Task: estimate the r2SCAN on HSE06 geometries result for cobalt replacing magnesium in cubic MgO (Fm-3m, cubic) (charge +2, spin 1/2, about D3d symmetry, nucleus: Mg with 6 O at 2.07 to 2.13 Å, 2.99 Å from the atom with the most spin, mean of 12 alike) (remark: the isotropic part lacks core polarization).
Answer: ²⁵Mg Fermi contact term a_iso -0.44 MHz and ²⁵Mg axial hyperfine parameter b (A∥ = a + 2b) -0.23 MHz